First-principles data

compound & symmetry & theory & heat of formation [eV per atom] \\
\hline
ScCuSnS3 & P2_1/m & DFT (r2SCAN) & -1.15 \\